Computed values

trigonal ZrSn4S8Se2 (space group P3m1), +1.5% biaxial strain in the (0001) plane / PBE+D3(BJ) / CBM effective mass 0.60 m0
tetragonal Ba2O3 (space group I41md) / PBE+D3 / CBM effective mass 1.43 m0
orthorhombic ordered Sn0.5Ge0.5Se0.5Te0.5 (space group Pmn21), +3% biaxial strain in the (010) plane, other dimensions held / vdW-DF-C09 (remark: doubtful) / CBM effective mass 0.29 m0
hexagonal B2NP (space group P-6m2) / rev-vdW-DF2 / CBM effective mass 0.29 m0
wurtzite SnC (space group P63mc), +1.5% biaxial strain in the (0001) plane / PW91 / CBM effective mass 0.07 m0
tetragonal PbSi4C5 (space group I-4) / DFT (PBE) / CBM effective mass 0.35 m0
trigonal Sn3S5Se (space group P3m1) / PBE+D3 / CBM effective mass 0.38 m0
tetragonal ordered Mg0.5Cd0.5GeO2 (space group P4mm) / DFT (LDA) / CBM effective mass 0.82 m0
Li5F3Cl2 (space group R-3m), at 3 GPa / DFT (r2SCAN) / CBM effective mass 0.76 m0
monoclinic ordered GeS0.125Se0.875 (space group Pm) / DFT (LDA) / CBM effective mass 0.18 m0
rhombohedral ordered Ga0.4Al0.6P0.6As0.4 (space group R3m), +0.75% biaxial strain in the (0001) plane / DFT (PBE) / CBM effective mass 0.12 m0
cubic Cs2KInI6 (space group Fm-3m) / DFT (PBE) / CBM effective mass 0.34 m0
trigonal ordered Cd0.5Mg0.5S0.5Se0.5 (space group P3m1) / rSCAN / CBM effective mass 0.20 m0
corundum-type In2O3 (space group R-3c), +1.2% biaxial strain in the (0001) plane / DFT (PBEsol) / CBM effective mass 0.12 m0; vs experiment: unstrained In2O3 (Ia-3): electron mass 0.3 m_e (density-of-states)
orthorhombic ScTaO4 (space group Cmmm) / DFT (PBE) (remark: doubtful) / CBM effective mass 0.88 m0
SnGeSiS6 (space group Cc), -3% biaxial strain in the (001) plane, other dimensions held / DFT (r2SCAN) / CBM effective mass 0.58 m0
orthorhombic HfSi2O6 (space group C222), at 12 GPa / DFT (PBEsol) / CBM effective mass 0.63 m0
tetragonal BaH2GeO4 (space group I-42d), on the lattice of SrH2GeO4 / vdW-DF-cx / CBM effective mass 0.43 m0
monoclinic Li2AsPS6 (space group Cm), +3% biaxial strain in the (100) plane, other dimensions held / DFT (r2SCAN) / CBM effective mass 2.26 m0
Nb2O5 (space group P21/m), +2.4% uniaxial strain along [100], other dimensions held / PBE+D3(BJ) (remark: doubtful: the result may have an error that comes from the set-up or the analysis) / CBM effective mass 1.12 m0; vs experiment: Nb2O5 (α): electron mass 4 m_e (oxygen-deficient, n-type, Seebeck effect)
cubic ordered Na2Mo0.5W0.5O4 (space group F-43m) / DFT (PBEsol) (remark: doubtful) / CBM effective mass 7.35 m0
orthorhombic SrPbZr2O6 (space group Pmm2), at 2.5 GPa / SCAN (remark: doubtful) / CBM effective mass 1.11 m0
InAl5As6 (space group P3m1), +3.6% shear strain between [1-100] and [11-20] / AM05 / CBM effective mass 0.34 m0
tetragonal ordered Ba0.5Sr0.5TiO3 (space group P4/mmm), -0.5% biaxial strain in the (110) plane / DFT (PBEsol) / CBM effective mass 0.55 m0